| Formula | Symmetry | Method | Result |
|---|---|---|---|
| Na$_2$LiBr$_3$ | #71 | r2SCAN+rVV10 | effective electron mass in the b direction 0.34 m_e; c-axis electron effective mass 0.34 m_e; m$_e$* along a 0.35 m_e |
| TaO2 | I41/amd | r²SCAN | bulk modulus B 218 GPa |
| Sr$_3$AcMn$_2$O$_8$ | #38 | r2SCAN+U | nearest-neighbour Mn–O distance 1.93 Å; nearest-neighbour Ac–O distance 2.48 Å; nearest-neighbour Sr–O distance 2.50 Å |
| La$_2$(SO$_4$)$_3$ | #15 | r²SCAN | average net Bader charge per La atom 2.37 e; average net Bader charge per S atom 4.11 e; average net Bader charge per O atom -1.42 e |